Calculations on LaOHSe (P21/m, no. 11) with the static χ⁽²⁾, static, by perturbation theory yield a zero-frequency NLO coefficient d for co-polarized fields, maximized over direction of 0.00 pm/V and a static powder SHG coefficient of 0.00 pm/V. With r2SCAN, static, by perturbation theory, we obtain for VRb3O2S2 (Fmm2, no. 42) a zero-frequency NLO coefficient d for co-polarized fields, maximized over direction of 10.37 pm/V and a static powder SHG coefficient of 5.85 pm/V. Calculations on CdRbAs3O6 (Ama2, no. 40) with r2SCAN, static, by perturbation theory yield a zero-frequency NLO coefficient d for co-polarized fields, maximized over direction of 4.32 pm/V and a static powder SHG coefficient of 1.91 pm/V. With r2SCAN, static, by perturbation theory, we obtain for TiCsBO4 (Imm2, no. 44) a zero-frequency NLO coefficient d for co-polarized fields, maximized over direction of 6.51 pm/V and a static powder SHG coefficient of 4.78 pm/V. With the static χ⁽²⁾, static, by perturbation theory, we obtain for WRb2O4 (C2/m, no. 12) a zero-frequency NLO coefficient d for co-polarized fields, maximized over direction of 0.00 pm/V and a static powder SHG coefficient of 0.00 pm/V.